Compound; Symmetry; Method; Remark; Formation energy per atom [eV/atom]
Ba2BiLaO6; C2/m, #12; DFT (LDA); doubtful: it includes the strain energy of another functional's geometry; -2.69
AuS2Sc; P3m1, #156; DFT-PBEsol; -; -1.10
AcNaSe3Sr2Te; Pm, #6; MACE-MPA-0 (machine-learned potential); -; -1.81
GeHfS; P4/nmm, #129; DFT-PBEsol; -; -1.17
C3CrTiW; P3m1, #156; DFT-PBEsol; -; -0.27
BrCl3K2O2Os; Fmm2, #42; DFT-PBEsol; -; -1.28
In3Ga3S3Te2Se; P31m; r²SCAN+D3(BJ); -; -0.54
BaMg2Sr; P4/mmm, #123; DFT-PBEsol; -; -0.06